Crystal, Space group, Case, Method, Bader charge of Rh [e], Magnetic moment of Rh [μB], Relaxation volume [Å³], Shortest Rh-Ru distance [Å]
Ru, P63/mmc, Rh on Ru's site, DFT (r2SCAN), -0.23, 0, 0.2, 2.65